Computed values

[RPBE on r²SCAN+rVV10 geometries] one Cu adatom on unsupported graphene with one missing C atom, under 4% biaxial tension (remark: the same calculation in r2SCAN+rVV10 missed its lab check): binding strength at the deepest site, measured from the isolated atom (positive if bound) = 3.98 eV, transition-state energy for penetration relative to the free atom = -3.28 eV, ΔE at the most stable site, relative to an adatom on the defect-free sheet = -3.94 eV, saddle-point energy for permeation through the sheet, relative to an adatom on the pristine sheet = -3.24 eV
[RPBE on rescaled r²SCAN geometries] Ir in Fm-3m, No. 225, interstitial-substitutional C-O pair, with O replacing Ir and displaced from the ideal lattice site,, 108-site supercell, C–O distance 4.39 Å, no shared host neighbors, C coordinated by 6 Ir and O by 3 Ir (remark: not checked against measurements; may include binding to the vacancy beside O; the interaction reaches far, so further shells and periodic images may matter): binding energy of the complex (positive if association is favoured) = 0.362 eV
[r²SCAN+rVV10] one Ir atom on a substrate-free 1H-MoSe2 single layer with an isolated Se vacancy in the upper atomic plane of Se (remark: this method missed its lab check): binding strength at the deepest site, measured from the isolated atom (positive if bound) = 5.73 eV, transition-state energy for penetration relative to the free atom = -2.57 eV, energy relative to bulk Ir at its deepest site = 1.85 eV, energy at the through-sheet saddle point with respect to bulk iridium = 5.01 eV, ΔE at the most stable site, relative to an adatom on the defect-free sheet = -2.83 eV, saddle-point energy for permeation through the sheet, relative to an adatom on the pristine sheet = 0.33 eV
[RPBE on r²SCAN+rVV10 geometries] single Ga atom on suspended single-layer GaS with one V_S in the top face (remark: the same calculation in r2SCAN+rVV10 missed its lab check; may not be converged): binding strength at the deepest site, measured from the isolated atom (positive if bound) = 0.77 eV, transition-state energy for penetration relative to the free atom = 1.21 eV, ΔE at the most stable site, relative to an adatom on the defect-free sheet = -0.31 eV, saddle-point energy for permeation through the sheet, relative to an adatom on the pristine sheet = 1.67 eV